{"compound": "CdPtSr2", "space_group": "#160", "method": "DFT (r2SCAN)", "formation energy [eV atom⁻¹]": -0.56}
{"compound": "AgNa2RbO2", "space_group": "#139", "method": "DFT-PBEsol", "formation energy [eV atom⁻¹]": -1.00}
{"compound": "GaLiRh4Ge2", "space_group": "#123", "method": "DFT (r2SCAN)", "formation energy [eV atom⁻¹]": -0.62}
{"compound": "PdRuMn6", "space_group": "#200", "method": "OFR2", "remark": "not the ground state; doubtful: it includes the strain energy of another functional's geometry", "formation energy [eV atom⁻¹]": 0.33}
{"compound": "Ta5Sb", "space_group": "#65", "method": "hybrid DFT (HSE06)", "remark": "doubtful: it includes the strain energy of another functional's geometry", "formation energy [eV atom⁻¹]": -0.13}
{"compound": "C12H12N2S2", "space_group": "#2", "method": "PET-MAD-S 1.6+D3(BJ) (machine-learned potential)", "formation energy [eV atom⁻¹]": -0.03}
{"compound": "BiK3As6Se12", "space_group": "#147", "method": "hybrid DFT (HSE06)", "formation energy [eV atom⁻¹]": -0.49}
{"compound": "Nb3WS7Te", "space_group": "#6", "method": "hybrid DFT (HSE06)", "remark": "doubtful: it includes the strain energy of another functional's geometry", "formation energy [eV atom⁻¹]": -0.99}
{"compound": "TiPtNiRu", "space_group": "#216", "method": "DFT (LDA)", "remark": "doubtful: it includes the strain energy of another functional's geometry", "formation energy [eV atom⁻¹]": -0.22}
{"compound": "CuSnBaSe3", "space_group": "#11", "method": "hybrid DFT (HSE06)", "remark": "doubtful: it includes the strain energy of another functional's geometry", "formation energy [eV atom⁻¹]": -0.96}
{"compound": "SnAl4SiS2", "space_group": "#82", "method": "DFT (r2SCAN)", "formation energy [eV atom⁻¹]": -0.38}
{"compound": "TiCu2Al5", "space_group": "I4/mmm", "method": "MACE-MPA-0 (machine-learned potential)", "formation energy [eV atom⁻¹]": -0.31}
{"compound": "Au4Nb", "space_group": "#139", "method": "rMS-RPBEl", "remark": "doubtful: it includes the strain energy of another functional's geometry", "formation energy [eV atom⁻¹]": -0.13}
{"compound": "Ni2PtPdSi4", "space_group": "#1", "system": "P1 order with 67% unlike pairs", "method": "MACE-MPA-0 (machine-learned potential)", "formation energy [eV atom⁻¹]": -0.56}
{"compound": "Pd4Ni2Co6Fe3", "space_group": "#8", "system": "Cm order with 67% unlike pairs", "method": "DFT (r2SCAN)", "formation energy [eV atom⁻¹]": 0.05}
{"compound": "HgMn2GeO6", "space_group": "R3", "method": "DFT (r2SCAN)", "formation energy [eV atom⁻¹]": -1.63}
{"compound": "TaAuF6", "space_group": "#148", "method": "RPA@r²SCAN", "formation energy [eV atom⁻¹]": -2.52}
{"compound": "Pt3CrY2Si4", "space_group": "#115", "method": "r²SCAN+rVV10", "formation energy [eV atom⁻¹]": -1.05}
{"compound": "CrCu2Br6", "space_group": "#146", "method": "optPBE-vdW", "formation energy [eV atom⁻¹]": -0.74}
{"compound": "WVTiTaS8", "space_group": "#10", "method": "rev-vdW-DF2", "formation energy [eV atom⁻¹]": -1.09}
{"compound": "GaAu2PtSc4", "space_group": "#166", "method": "hybrid DFT (HSE06)", "formation energy [eV atom⁻¹]": -0.95}
{"compound": "Fr3RbNa2BiAs", "space_group": "P3m1", "method": "DFT (r2SCAN)", "formation energy [eV atom⁻¹]": -0.43}
{"compound": "PtRe3S4Te4", "space_group": "#160", "method": "DFT (LDA)", "remark": "doubtful: it includes the strain energy of another functional's geometry", "formation energy [eV atom⁻¹]": -0.37}
{"compound": "SnZrPb2O6", "space_group": "#123", "method": "DFT (r2SCAN)", "formation energy [eV atom⁻¹]": -2.16}